{"compound": "C₂₀H₁₇N₃O₃", "space_group": "#1", "system": "P = 1.5 GPa", "method": "mTASK", "remark": "doubtful", "harmonic average of the effective mass of holes over crystal directions [m₀]": 5.632}
{"compound": "Zr₅Zn₂C₃", "space_group": "#166", "method": "HSE06 hybrid DFT", "atomic volume [Å³ per atom]": 16}
{"compound": "TiZr2C2", "space_group": "Immm", "system": "+3% biaxial strain in the (001) plane", "method": "HSE06 hybrid DFT", "calculated electronic band gap [eV]": 0.0}
{"compound": "Ta₃FeCo₇Sn", "space_group": "#160", "system": "P = 12 GPa", "method": "optB88-vdW+SOC", "magnetic moment [μB/atom]": 0.2}